First-principles data

When an O atom (in a molecule with no bond to the surface; bonded to C; accepting 2 H bonds from O) of intact adsorbed acetone on (101) surface of α-cristobalite SiO2 with a single-silanol density of 4.9 nm⁻² (coverage 0.61 per nm²) is calculated with r²SCAN ΔSCF on r²SCAN+rVV10 geometries (remark: not checked against measurements), the core-level O 1s binding-energy shift (relative to O bonded to C in gaseous acetone) is 0.62 eV, the initial-state part of the O 1s shift (relative to O bonded to C in gaseous acetone) is 1.63 eV and the final-state (screening) part of the O 1s shift (relative to O bonded to C in gaseous acetone) is -1.01 eV.
When an O atom (bonded to 2 Al at 1.77 to 1.94 Å, 1 Zr at 2.13 Å and 1 Hf at 2.33 Å; 0.1 Å into the amorphous Al2O3 from the interface) in a stack of interface model of orthorhombic Hf0.5Zr0.5O2(100) on a-Al2O3 is calculated with r²SCAN ΔSCF on HSE06 geometries (remark: atoms' shifts narrowly missed their lab check; one small model of the interface; the alloy is an ordered stand-in; includes this model's interface dipole), the core-level O 1s binding-energy shift (relative to the mean line inside the orthorhombic Hf0.5Zr0.5O2) is 0.28 eV.
When an O atom (neighbours Zn at 2.03 Å (which has 5 O), In at 2.11 Å (5 O), In at 2.19 Å (6 O), Zn at 2.21 Å (5 O)) in InGaZnO4 quenched into the amorphous state at 3 K ps⁻¹ (defect-free, quenched sample 5) is calculated with HSE06 ΔSCF on r²SCAN geometries (remark: not checked against measurements; a learned potential made the glass), the core-level O 1s binding-energy shift (relative to its element's mean in the defect-free film) is -0.83 eV.
When an O atom (bonded to 1 H at 0.99 Å and 3 Hf at 2.13 to 2.67 Å; bonded to the added H; 2.6 Å into the amorphous HfO2 from the interface) at interstitial H (charge +1; 1.7 Å into the amorphous HfO2 from the interface) in a stack of amorphous HfO2 film on amorphous InGaZnO4 is calculated with PBEsol ΔSCF on HSE06 geometries (remark: atoms' shifts narrowly missed their lab check; one small model of the interface), the core-level O 1s binding-energy shift (relative to the same atom without the defect) is 1.49 eV, the initial-state part of the O 1s shift (relative to the same atom without the defect) is 0.90 eV and the final-state (screening) part of the O 1s shift (relative to the same atom without the defect) is 0.59 eV.
We ran r²SCAN ΔSCF on an O atom (neighbours Zn at 2.02 Å (which has 4 O), In at 2.08 Å (5 O), In at 2.12 Å (5 O), In at 2.32 Å (6 O); 2.94 Å from the defect) at an O vacancy holding one H (charge +1; as H on metal; the missing O was bonded to 4 In; nearest metals In at 2.1 Å, In at 2.2 Å, In at 2.8 Å, Zn at 3.2 Å and In at 3.2 Å) in amorphous In-Zn oxide (In:Zn = 1:1) (remark: not checked against measurements; a learned potential made the glass; includes a lasting rearrangement of the glass; without the cell's charged background, about 0.2 eV higher per unit of positive charge) and found that its core-level O 1s binding-energy shift (relative to its element's mean in the defect-free film) is 0.19 eV.
We ran HSE06 ΔSCF on r²SCAN geometries on an O atom (neighbours Ga at 1.86 Å (which has 4 O), Zn at 2.12 Å (4 O), In at 2.16 Å (5 O), Zn at 2.18 Å (4 O); 2.54 Å from the defect) at an O vacancy (charge +2; the missing O was bonded to 1 In, 1 Ga and 2 Zn; nearest metals In at 2.3 Å, Zn at 2.4 Å, Zn at 2.5 Å, Ga at 3.1 Å and Zn at 3.2 Å) in amorphous 4:1:1 indium-gallium-zinc oxide (remark: not checked against measurements; a learned potential made the glass; includes a lasting rearrangement of the glass; without the cell's charged background, about 0.2 eV higher per unit of positive charge) and found that its core-level O 1s binding-energy shift (relative to its element's mean in the defect-free film) is 0.86 eV.
We ran PBEsol ΔSCF on r²SCAN+rVV10 geometries on an O atom (bonded to C, and to Zr of the surface; accepting an H bond from O) of intact adsorbed acetylacetone (enol) on monoclinic ZrO2(-111) hydroxylated to 4.5 bridged OH groups/nm² (coverage 0.75 per nm²) (remark: not checked against measurements; at best metastable, as a reacted form is lower; a bond of the surface opens) and found that its core-level O 1s binding-energy shift (relative to O bonded to C in gaseous Hacac) is -1.27 eV.
When an O atom (neighbours Ga at 1.87 Å (which has 4 O), In at 2.08 Å (5 O), In at 2.48 Å (6 O)) in amorphous 1:3:2 indium-gallium-zinc oxide (defect-free, quenched sample 1) is calculated with r²SCAN ΔSCF (remark: not checked against measurements; a learned potential made the glass), the core-level O 1s binding-energy shift (relative to its element's mean in the defect-free film) is -0.76 eV.
When an O atom (bonded to 2 Si at 1.62 Å with an angle of 152°; 5.4 Å into the amorphous SiO2 from the interface) in a stack of N-incorporated SiO2 on Si(110) is calculated with r²SCAN ΔSCF on HSE06 geometries (remark: atoms' shifts narrowly missed their lab check; one small model of the interface), the core-level O 1s binding-energy shift (relative to the mean line inside the amorphous SiO2) is 0.01 eV.
When an O atom (bonded to H and C; donating an H bond to O) of intact adsorbed tBuCOOH on hydroxylated monoclinic HfO2(-111) surface (2.3 terminal OH/nm², 2.3 bridging OH/nm²) (coverage 0.76 per nm²) is calculated with r²SCAN ΔSCF on r²SCAN+rVV10 geometries (remark: not checked against measurements; at best metastable, as a reacted form is lower), the core-level O 1s binding-energy shift (relative to O bonded to H and C in gaseous tBuCOOH) is -1.78 eV, the initial-state part of the O 1s shift (relative to O bonded to H and C in gaseous tBuCOOH) is -0.14 eV and the final-state (screening) part of the O 1s shift (relative to O bonded to H and C in gaseous tBuCOOH) is -1.64 eV.
We ran r²SCAN ΔSCF on interstitial Ni in α-Al2O3 (space group R-3c) (charge 0, atom: O with 4 Al at 1.82 to 2.08 Å and 1 Ni at 1.83 Å, 1.8 Å from the defect) (remark: such values missed their lab check) and found that its core-level O 1s binding-energy shift (relative to the perfect crystal) is 0.02 eV, its initial-state part of the O 1s shift (relative to the perfect crystal) is 0.41 eV and its final-state (screening) part of the O 1s shift (relative to the perfect crystal) is -0.39 eV.
We ran HSE06 ΔSCF on r²SCAN geometries on an O atom (neighbours In at 2.08 Å (which has 6 O), In at 2.13 Å (5 O), In at 2.14 Å (6 O), In at 2.55 Å (6 O); 2.46 Å from the defect) at interstitial H (charge -1; as H on metal; nearest metals In at 1.9 Å, In at 2.0 Å, Ga at 2.8 Å, Ga at 3.0 Å and In at 3.3 Å) in amorphous In-Ga-Zn oxide (In:Ga:Zn = 2:2:1) (remark: not checked against measurements; a learned potential made the glass; usually not the lowest form at this charge; without the cell's charged background, about 0.2 eV higher per unit of positive charge) and found that its core-level O 1s binding-energy shift (relative to its element's mean in the defect-free film) is -0.80 eV.
When the mean line of the regular O atoms inside the amorphous SiO2 in a stack of amorphous HfO2 film on amorphous SiO2 is calculated with HSE06 ΔSCF (remark: one small model of the interface; includes this model's interface dipole), the core-level O 1s binding-energy shift (relative to the mean line inside the amorphous HfO2) is 1.75 eV.
We ran r²SCAN ΔSCF on HSE06 geometries on an O atom (bonded to 2 Si at 1.67 to 1.70 Å with an angle of 151°; 1.4 Å from the defect's centre; 0.1 Å into the Si from the interface) at a Si vacancy (charge 0; 0.6 Å into the Si from the interface) in a stack of Si4O5N2/Si(001) interface (remark: atoms' shifts narrowly missed their lab check; one small model of the interface; atoms move off their sites; includes this model's interface dipole) and found that its core-level O 1s binding-energy shift (relative to the mean line inside the amorphous Si4O5N2 without the defect) is -0.80 eV.
When an O atom (bonded to 2 Al at 1.75 to 1.79 Å and 1 Mo at 2.15 Å; 2.2 Å into the amorphous Al2O3 from the electrode's outer plane) in a stack of amorphous Al2O3 capacitor with Mo(110) electrodes and 6.2 excess O atoms per nm² is calculated with PBEsol ΔSCF on r²SCAN geometries (remark: atoms' shifts narrowly missed their lab check; one small model of the interface; the stack has a lower, rebuilt form; the shift's zero is unsure by a few tenths of an eV), the core-level O 1s binding-energy shift (relative to the mean line 3 to 5.5 Å from the metal in the amorphous Al2O3) is -0.86 eV, the initial-state part of the O 1s shift (relative to the mean line 3 to 5.5 Å from the metal in the amorphous Al2O3) is -0.07 eV and the final-state (screening) part of the O 1s shift (relative to the mean line 3 to 5.5 Å from the metal in the amorphous Al2O3) is -0.79 eV.
When an O atom (bonded to 3 Zr at 2.08 to 2.24 Å and 1 La at 2.34 Å; bonded to the added La; 4.6 Å into the monoclinic ZrO2(010) from the electrode's outer plane) at La on Zr's site (2.8 Å into the monoclinic ZrO2(010) from the electrode's outer plane) in a stack of monoclinic ZrO2(010) sandwiched between TiN(001) electrodes with an excess of 5.5 O atoms/nm² is calculated with LAK ΔSCF on r²SCAN geometries (remark: atoms' shifts narrowly missed their lab check; one small model of the interface; includes a wider rearrangement of the stack), the core-level O 1s binding-energy shift (relative to the same atom without the defect) is -0.33 eV.
We ran PBEsol ΔSCF on r²SCAN+rVV10 geometries on an O atom (in Cl2OW; bonded to W, and to Si of the surface) of reacted WOCl4 (split into Cl2OW (on Si) and 2 × Cl (on Si)) on unpassivated silicon (100) in the p(2×2) tilted-dimer structure (coverage 0.85 per nm²) (remark: not checked against measurements; other products may be lower; less sure, as electrons probably drifted into a level that the hole pulls down) and found that its core-level O 1s binding-energy shift (relative to O bonded to W in gaseous WOCl4) is -2.14 eV.
When an O atom (bonded to 2 Si at 1.62 to 1.64 Å with an angle of 117°; 2.5 Å into the amorphous SiO2 from the Si/SiO2 interface at the channel's lower face) in a stack of Al2O3/SiO2 on Si(001) is calculated with r²SCAN ΔSCF on HSE06 geometries (remark: atoms' shifts narrowly missed their lab check; one small model of the interface), the core-level O 1s binding-energy shift (relative to the mean line inside the amorphous SiO2 on the channel's upper face) is 0.10 eV.
When an O atom (neighbours Zn at 2.05 Å (which has 4 O), In at 2.06 Å (4 O), In at 2.16 Å (6 O), In at 2.24 Å (5 O)) in amorphous indium zinc oxide with an atomic In:Zn ratio of 2:1 (defect-free, quenched sample 1) is calculated with HSE06 ΔSCF on r²SCAN geometries (remark: not checked against measurements; a learned potential made the glass), the core-level O 1s binding-energy shift (relative to its element's mean in the defect-free film) is 0.34 eV.
We ran HSE06 ΔSCF on r²SCAN geometries on an O atom (of a hydroxyl; neighbours Ga at 1.88 Å (which has 4 O), Zn at 1.98 Å (4 O), Zn at 2.24 Å (5 O); H at 1.003 Å; 1.0 Å from the defect) at interstitial H (charge +1; as a hydroxyl; nearest metals Ga at 2.4 Å, Zn at 2.5 Å, Zn at 2.5 Å, Zn at 2.6 Å and Zn at 2.8 Å) in amorphous gallium zinc oxide with an atomic Ga:Zn ratio of 1:2 (remark: a learned potential made the glass; includes a lasting rearrangement of the glass; without the cell's charged background, about 0.2 eV higher per unit of positive charge) and found that its core-level O 1s binding-energy shift (relative to its element's mean in the defect-free film) is 1.94 eV.
We ran HSE06 ΔSCF on an O atom (bonded to 3 Al at 1.74 to 1.93 Å; 4.2 Å into the amorphous Al2O3 from the interface) in a stack of amorphous ZrO2 film on amorphous Al2O3 (remark: atoms' shifts narrowly missed their lab check; one small model of the interface; includes this model's interface dipole) and found that its core-level O 1s binding-energy shift (relative to the mean line inside the amorphous ZrO2) is 0.97 eV.
We ran LAK ΔSCF on r²SCAN geometries on an O atom (neighbours Ga at 1.92 Å (which has 5 O), In at 2.15 Å (4 O), In at 2.16 Å (6 O), In at 2.31 Å (6 O); 2.29 Å from the defect) at an O vacancy holding one H (charge +1; as H on metal; the missing O was bonded to 3 In; nearest metals In at 1.9 Å, In at 2.2 Å, In at 2.8 Å, In at 3.3 Å and In at 3.6 Å) in amorphous 10:1:1 indium-gallium-zinc oxide (remark: not checked against measurements; a learned potential made the glass; without the cell's charged background, about 0.2 eV higher per unit of positive charge) and found that its core-level O 1s binding-energy shift (relative to its element's mean in the defect-free film) is 0.30 eV.
When an O atom (bonded to 3 Hf at 2.07 to 2.23 Å; 5.0 Å into the amorphous HfO2 from the electrode's outer plane) in a stack of amorphous HfO2 between W(110) electrodes with 6.2 more O per nm² is calculated with PBEsol ΔSCF on r²SCAN geometries (remark: atoms' shifts narrowly missed their lab check; one small model of the interface; the stack has a lower, rebuilt form; the shift's zero is unsure by a few tenths of an eV), the core-level O 1s binding-energy shift (relative to the mean line 3 to 5.5 Å from the metal in the amorphous HfO2) is -0.19 eV, the initial-state part of the O 1s shift (relative to the mean line 3 to 5.5 Å from the metal in the amorphous HfO2) is -0.17 eV and the final-state (screening) part of the O 1s shift (relative to the mean line 3 to 5.5 Å from the metal in the amorphous HfO2) is -0.02 eV.
When an O atom (bonded to 2 Si at 1.59 to 1.61 Å with an angle of 156°; 1.6 Å into the amorphous SiO2 from the interface) in a stack of amorphous-SiO2/β-Ga2O3(010) stack is calculated with HSE06 ΔSCF (remark: atoms' shifts narrowly missed their lab check; one small model of the interface; includes this model's interface dipole), the core-level O 1s binding-energy shift (relative to the mean line inside the β-Ga2O3) is 1.25 eV.